Formula	Space group	Functional	Formation energy [eV/atom]
cubic ordered SrSe0.25S0.75	Pm-3m, No. 221	HSE06 hybrid DFT	-2.3